BaFe2Ta2O9 [I4/mmm]
functional: r2SCAN
net spin moment: 0.0 Bohr magnetons per atom

SnGe6Si [P3m1], +3% uniaxial strain along [0001], other dimensions held
functional: PET-MAD-S 1.6 (machine-learned potential)
strain energy per atom: 8.512 meV/atom
tension-positive uniaxial stress: 3.650 GPa

ordered Zn0.75Hg0.25S [P3m1, trigonal]
functional: Stillinger-Weber (force field)
volume: 21 A^3/atom

Ca3WO6 [R-3, rhombohedral], +2% biaxial strain in the (0001) plane, other dimensions held
functional: r2SCAN
average in-plane stress (tensile positive): 5.157 GPa